r²SCAN gives Sc3AsTe3 (space group P21/m) an incompressibility of 48 GPa.

r2SCAN+rVV10 gives HoNi₂B (space group P6₄22, No. 181) a formation energy from the elements of -0.54 eV/atom.

r2SCAN+U predicts that BaAu₂O₄ (space group I4₁/a, No. 88) has a calculated band gap Eg of 1.84 eV.

G₀W₀@r2SCAN predicts that LiHf3S6 (space group P-3m1) has a reduction in band dispersion at EF by G₀W₀ corrections to r²SCAN of -8 %, a G0W0 occupied bandwidth (r2SCAN starting point) of 0.51 eV and a G0W0 quasiparticle weight at the Fermi level (r2SCAN starting point) of 0.658.